YAgCuIn in F$\bar{4}$3m, (110) facet, t$_{film}$ = 4.8 Å by r2SCAN meta-GGA => work function 3.62 eV
Sc2AuGa3 in P3m1, (11-20) surface, 8.6 Å film by DFT (PBEsol) => density of states within about 0.2 eV of the Fermi level 0.721 states/eV per atom
Ba$_2$SrZn$_2$Ga$_2$ in R$\bar{3}$m by DFT (PBEsol) => elastic constant C33 17.48 GPa, elastic constant C44 4.44 GPa, Poisson's ratio (Hill average) 0.284, longitudinal speed of sound in a polycrystal 2.531 km/s, transverse speed of sound in a polycrystal 1.389 km/s, elastic Debye temperature 145.1 K
SnSi6 in C2/m, neutral H interstitial, 42-atom cell, Si-rich by r2SCAN meta-GGA => formation energy 1.58 eV
BaCoS$_2$O$_8$ in C2/m by vdW-DF2 => theoretical gap between filled and empty levels 0.762 eV
TlHCl$_2$ in P2$_1$/m by r2SCAN+rVV10 => theoretical widest gap near the Fermi level 3.829 eV, theoretical gap between filled and empty levels 3.829 eV
RbKCd$_2$As$_2$ in P$\bar{3}$m1, (11$\bar{2}$0) facet, t$_{film}$ = 11.3 Å by r2SCAN meta-GGA => electron affinity 3.18 eV
Nb$_3$Te$_4$ in P6$_3$/m by r2SCAN+D3(BJ) => density of states within about 0.4 eV of the Fermi level 0.398 states/eV per atom
Pd$_4$Au$_5$ in I4/mmm, (100) facet, t$_{film}$ = 12.8 Å by DFT (PBEsol) => work function 5.01 eV
ScTiNi in P$\bar{6}$2m by r2SCAN meta-GGA => lattice constant a 6.308 Å, lattice constant c 4.376 Å
TmZnSn$_2$ in P4/nmm by HSE12s => theoretical band gap 0.00 eV
InAl$_7$As$_8$ in Pmm2, neutral antisite As on the Al sublattice (site 3 of 5), 32 atoms per supercell by r2SCAN meta-GGA => theoretical widest gap near the Fermi level 0.207 eV, theoretical gap between filled and empty levels 0.162 eV
Sr$_3$CoPtO$_6$ in R$\bar{3}$c, Fe substituting for Co, substituted fraction x = 1/4 by PBEsol+DMFT => largest lasting moment of a d shell in the paramagnet 3.824 μB, largest instantaneous moment of a d shell 3.847 μB
CeNi2 in Fd-3m, Pt substituting for Ni, 1 in 16 by HSE12s => density of states within about 0.4 eV of the Fermi level 0.914 states/eV per atom
Rh2Zn4GeSi in P-6m2, (11-20) surface, 10.2 Å film by r2SCAN+SOC (remark: doubtful: it includes the strain energy of another functional's geometry) => surface energy 1.40 J/m2
TaSn$_4$Se$_{10}$ in P$\bar{3}$m1, neutral Sn vacancy (site 2 of 2), 45 atoms per supercell by vdW-DF3-opt2 (remark: doubtful: the cells may differ in a second way, such as a distortion that only some of them made, so their differences needn't come from the stated change) => density of states within about 0.4 eV of the Fermi level 0.215 states/eV per atom